Computed values

PBEsol run on PbZnSeTe (space group R3m) (remark: without LO-TO splitting) finished: highest-frequency Γ mode without LO–TO splitting = 143 cm⁻¹
r²SCAN run on VSiC2 (space group P63mc, No. 186) finished: ΔE_f = -0.05 eV/atom
PBEsol run on CrGeTe3, sheet, -2.4% biaxial strain in its plane finished: vertical distance between the top and bottom atoms = 3.503 angstrom, largest Te–ligand distance in the first coordination shell = 2.709 angstrom
PBEsol run on GaIn2Sb3 (space group Cc, No. 9) finished: average nearest-neighbor distance at the 4-coordinate In site = 2.819 angstrom
PBE+U run on CaCr2F8 (space group I422, No. 97) finished: ΔE_f = -3.15 eV/atom
LDA run on TiReTe4 (space group P-6m2, No. 187), at 4 GPa finished: DOS within ~0.2 eV of E_F = 0.837 states/eV per atom
r²SCAN run on HgGa2S4 (space group Aem2, No. 39) finished: ΔE_f = -0.65 eV/atom
MACE-MPA-0 (machine-learned potential) run on Cd5ZnO6 (space group Cm, No. 8) finished: ΔE_f = -1.18 eV/atom
mBJ run on orthorhombic Ag2SO4 finished: m_e* = 0.57 m0
WC run on In2AlN2As (space group P3m1, No. 156) finished: DOS within ~0.2 eV of E_F = 0.252 states/eV per atom
PET-MAD-S 1.6+D3(BJ) (machine-learned potential) run on HfTiI8 (space group P2, No. 3) finished: bulk modulus B = 13 GPa
PBE run on In5GaN6 (space group Cm, No. 8) (remark: without LO-TO splitting) finished: highest-frequency Γ mode without LO–TO splitting = 568 cm⁻¹